DFT results

Mg3Sr in #194 by PBE+D3(BJ) (remark: doubtful: it includes the strain energy of another functional's geometry) → ΔE_mix vs. P63/mmc Sr and P63/mmc Mg -6.878 meV atom⁻¹
In2SbBi in R3m, (11-20) surface, 7.2 Å film by PW91 (remark: doubtful: it includes the strain energy of another functional's geometry) → surface energy per unit area 0.35 J/m2